Calculated properties

SevenNet-0 (machine-learned potential) gives Cd2SSe (space group P3m1) a ΔE relative to the Pmc21 configuration of 4.488 meV per atom.
PET-OMat-S (machine-learned potential) predicts that PtNiSi2 (space group P21/m) (Pm order with 50% unlike pairs) has a ΔE relative to the Pmc21 configuration of -4.756 meV per atom.
PBE gives SnGeSe₂ (space group P2₁/m, monoclinic) (Pm atomic arrangement with 0% mixed pairs) (remark: doubtful: it includes the strain energy of another functional's geometry) a ΔE relative to the Pmc21 configuration of 4.987 meV per atom.